Calculations on Nb2CrN3 (I4/mmm) with PET-OMat-S (machine-learned potential) yield a bulk modulus of 270 GPa.